Crystal & Space group & Functional & Result \\
\hline
CaY₂Se₃ & Immm, orthorhombic & r²SCAN & ε2^inter(0.5 eV) 12; ε2^inter(0.75 eV) 23; ε2^inter(1 eV) 6.2; ε2^inter(1.25 eV) 2.7; ε2^inter(1.5 eV) 1.7; ε2^inter(2 eV) 1.2 \\
Sr₂Ag₄Sb₃As & P4̄m2, tetragonal & r2SCAN+rVV10 & ε2^inter(0.5 eV) 37; ε2^inter(0.75 eV) 28; ε2^inter(1 eV) 12; ε2^inter(1.25 eV) 7.5; ε2^inter(1.5 eV) 5.3; ε2^inter(2 eV) 6.9 \\
SrCaAu₂Zn₂ & P3̄m1, trigonal & r²SCAN & ε2^inter(3 eV) 4.7; ε2^inter(5 eV) 4.8 \\
TaCuGa & I4/mmm, tetragonal & r²SCAN & ε2^inter(0.5 eV) 50; ε2^inter(0.75 eV) 35; ε2^inter(1 eV) 23; ε2^inter(1.25 eV) 20; ε2^inter(1.5 eV) 19; ε2^inter(2 eV) 18 \\
LaYAu₂Si₂ & P3̄m1, trigonal & r²SCAN & ε2^inter(3 eV) 10; ε2^inter(5 eV) 9.0 \\
Y3Au2Al9 & Immm & r²SCAN & ε2^inter(3 eV) 20; ε2^inter(5 eV) 7.1 \\
BaIn₂Bi & Cmcm, orthorhombic & r2SCAN+rVV10 & ε2^inter(0.5 eV) 24; ε2^inter(0.75 eV) 22; ε2^inter(1 eV) 26; ε2^inter(1.25 eV) 16; ε2^inter(1.5 eV) 13; ε2^inter(2 eV) 15 \\
Sr₂In₃Sn₃ & Pmmm, orthorhombic & r²SCAN & ε2^inter(3 eV) 6.1; ε2^inter(5 eV) 4.0 \\
ScAg₅Zn₆ & Immm, orthorhombic & r²SCAN & ε2^inter(3 eV) 10; ε2^inter(5 eV) 3.8 \\
Pd₃Cu₂Ga & Cmmm, orthorhombic & r²SCAN & ε2^inter(0.5 eV) 49; ε2^inter(0.75 eV) 24; ε2^inter(1 eV) 22; ε2^inter(1.25 eV) 23; ε2^inter(1.5 eV) 21; ε2^inter(2 eV) 17 \\
DySb & Fm-3m & r2SCAN+rVV10 & ε2^inter(3 eV) 11; ε2^inter(5 eV) 12 \\
Mn₆NiPt & P4/mmm, tetragonal & r²SCAN & ε2^inter(3 eV) 20; ε2^inter(5 eV) 7.9 \\
Sc4RhCu2In & R-3m & r²SCAN & ε2^inter(0.5 eV) 58; ε2^inter(0.75 eV) 48; ε2^inter(1 eV) 26; ε2^inter(1.25 eV) 17; ε2^inter(1.5 eV) 13; ε2^inter(2 eV) 11 \\
YMgSc4Se8 & R3m & r2SCAN+rVV10 & ε2^inter(0.5 eV) 2.5; ε2^inter(0.75 eV) 2.3; ε2^inter(1 eV) 0.76; ε2^inter(1.25 eV) 0.67; ε2^inter(1.5 eV) 0.36; ε2^inter(2 eV) 0.15 \\
Zr6Ru5Al7 & P63/mcm & r²SCAN & ε2^inter(3 eV) 16; ε2^inter(5 eV) 8.6 \\
Hf2RuB2 & P4/mbm & r²SCAN & ε2^inter(3 eV) 25; ε2^inter(5 eV) 10 \\
D022 VAl3 & I4/mmm & r²SCAN & ε2^inter(3 eV) 23; ε2^inter(5 eV) 22 \\
ScNbCo₂ & P4/mmm, tetragonal & r²SCAN & ε2^inter(0.5 eV) 31; ε2^inter(0.75 eV) 22; ε2^inter(1 eV) 15; ε2^inter(1.25 eV) 19; ε2^inter(1.5 eV) 17; ε2^inter(2 eV) 22 \\
ScMgRuPd & P4mm, tetragonal & r²SCAN & ε2^inter(0.5 eV) 65; ε2^inter(0.75 eV) 44; ε2^inter(1 eV) 24; ε2^inter(1.25 eV) 22; ε2^inter(1.5 eV) 35; ε2^inter(2 eV) 14 \\
RhCuGe2 & Pmc21 & r²SCAN & ε2^inter(3 eV) 16; ε2^inter(5 eV) 12 \\
TiPd₁₂Sn₃ & P4/mmm, tetragonal & r²SCAN & ε2^inter(3 eV) 15; ε2^inter(5 eV) 5.8 \\
SrHgAl & Imm2, orthorhombic & r²SCAN & ε2^inter(0.5 eV) 13; ε2^inter(0.75 eV) 26; ε2^inter(1 eV) 41; ε2^inter(1.25 eV) 32; ε2^inter(1.5 eV) 18; ε2^inter(2 eV) 24 \\
MnGaCr₄S₈ & F4̄3m, cubic & r²SCAN & ε2^inter(0.5 eV) 1.8; ε2^inter(0.75 eV) 3.5; ε2^inter(1 eV) 3.1; ε2^inter(1.25 eV) 0.50; ε2^inter(1.5 eV) 0.58; ε2^inter(2 eV) 3.1 \\
Hf₂NiPdCu₂Al₂ & P4̄m2, tetragonal & r²SCAN & ε2^inter(0.5 eV) 14; ε2^inter(0.75 eV) 33; ε2^inter(1 eV) 39; ε2^inter(1.25 eV) 31; ε2^inter(1.5 eV) 24; ε2^inter(2 eV) 13 \\
Co₂IrSb₆ & P3̄1m, trigonal & r²SCAN & ε2^inter(3 eV) 23; ε2^inter(5 eV) 8.1 \\
La₄Cu₂Ag₅ & P2/m, monoclinic & r²SCAN & ε2^inter(0.5 eV) 85; ε2^inter(0.75 eV) 45; ε2^inter(1 eV) 36; ε2^inter(1.25 eV) 25; ε2^inter(1.5 eV) 17; ε2^inter(2 eV) 11 \\
Pd2Bi & I4/mmm & r²SCAN & ε2^inter(3 eV) 15; ε2^inter(5 eV) 8.3 \\
Pd₃Zn₈ & C2/m, monoclinic & r²SCAN & ε2^inter(3 eV) 11; ε2^inter(5 eV) 6.4 \\
ScPt₉Sn₂ & P4/mmm, tetragonal & r²SCAN & ε2^inter(3 eV) 18; ε2^inter(5 eV) 8.4 \\
Y2Pd3Pt3 & Pmmm & r²SCAN & ε2^inter(0.5 eV) 14; ε2^inter(0.75 eV) 9.6; ε2^inter(1 eV) 7.3; ε2^inter(1.25 eV) 9.7; ε2^inter(1.5 eV) 15; ε2^inter(2 eV) 21 \\
La₂Ag₄Al₅ & Fmmm, orthorhombic & r²SCAN & ε2^inter(0.5 eV) 52; ε2^inter(0.75 eV) 43; ε2^inter(1 eV) 35; ε2^inter(1.25 eV) 32; ε2^inter(1.5 eV) 28; ε2^inter(2 eV) 25 \\
V₄Mn₅Ru & P4/mmm, tetragonal & r²SCAN & ε2^inter(3 eV) 27; ε2^inter(5 eV) 9.5 \\